DFT results

formula  space group  system  method  surface energy γ [J m⁻²]
BaZrN2  P4/nmm  (001) surface, ending in Ba over N  r2SCAN meta-GGA  0.6
orthorhombic Sc5As2Se  #62  (1 0 0) face, terminated by a half-occupied layer of Sc, with Se, 2 Sc, 2 As, Sc, Sc, Sc, Sc, 2 As, 2 Sc, Se, 2 Sc and Se beneath  r2SCAN meta-GGA  1.2
tetragonal ordered MgSe0.2S0.8  #139  (1 1 2) face, terminated by a half-occupied layer of MgSe, with MgS beneath  r2SCAN meta-GGA  0.5
monoclinic calcium selenite  #14  (1 0 -1) face, O-terminated, with O and CaO beneath  r2SCAN meta-GGA  0.4
tetragonal Sc2RuZn2  #139  (1 0 1) face, Sc-terminated, with Zn beneath  r2SCAN meta-GGA  1.8
trigonal LaYPd2As2  #164  (10-10) face, PdAs-terminated, with LaY beneath  r2SCAN meta-GGA  1.2
monoclinic Y3BiO3  #12  (1 0 0) face, O-terminated, with YBi beneath  r2SCAN meta-GGA  0.8
orthorhombic TbNiGe3  #65  (0 1 0) face, terminated by 2 Ge, with Ni beneath  r2SCAN meta-GGA  1.7
orthorhombic Bi6Cr2O15  #37  (1 1 0) face, O-terminated, with Cr, O, O, O, Bi, O and Bi beneath  r2SCAN meta-GGA  0.3
hexagonal CaHgPb  #194  (11-24) face, CaHgPb-terminated, with CaHgPb beneath  r2SCAN meta-GGA  0.4
Co3In2O8  C2/m  (31-1) surface, ending in 2 O over Co  r2SCAN meta-GGA  1.2
orthorhombic Hf3NiSb7  #62  (1 0 0) face, Sb-terminated, with Sb and Ni beneath  r2SCAN meta-GGA  0.8
tetragonal MnCrSnO6  #102  (1 1 0) face, terminated by 2 O, with O beneath  r²SCAN+U  1.0
monoclinic MgSn5Te6  #12  (1 3 1) face, Te-terminated, with MgSn5Te4 beneath  r²SCAN+rVV10  0.3
rhombohedral Ba2BiSbO6  -  (10-11) face, terminated by a half-occupied layer of Bi, with O beneath  r2SCAN meta-GGA  0.8
hexagonal ErCuSn  #194  (21-30) face, terminated by a half-occupied layer of Er, with CuSn beneath  r2SCAN meta-GGA  1.4
orthorhombic molybdenum(VI) oxide  #63  (1 1 0) face, O-terminated, with Mo beneath  r2SCAN meta-GGA  0.3
tetragonal LaSbS  #129  (1 0 0) face, terminated by a half-occupied layer of LaSbS, with LaSbS beneath  r²SCAN+rVV10  1.0
monoclinic NdSBr  #14  (0 1 0) face, S-terminated, with Br beneath  r²SCAN+rVV10  0.9
triclinic bismuth niobate  -  (0 0 1) face, O-terminated, with Bi beneath  r2SCAN meta-GGA  0.6
orthorhombic Ca2Cu3O5  #65  (1 0 0) face, Ca2Cu3O5-terminated, with Ca2Cu3O5 beneath  r2SCAN meta-GGA  1.3
cubic CsBC3BrF9  #198  (2 1 0) face, terminated by F (out of CsBF2), with F (out of CF4), CF (out of C2F), F (out of 4 F), F, C, F (out of BF), B (out of BF), CsBr2F2, F, CF, 3 F (out of 4 F), C (out of C2F), CF3 (out of CF4), CsBF2, C2F2, CsBF (out of CsBF2) and CF4 beneath  r2SCAN meta-GGA  0.1
tetragonal Ba3Lu2O6  #139  (1 0 3) face, Ba-terminated, with 2 O beneath  r2SCAN meta-GGA  0.9
orthorhombic La3Ag4Si4  #71  (0 1 0) face, La3Ag4Si4-terminated, with La3Ag4Si4 beneath  r2SCAN meta-GGA  1.3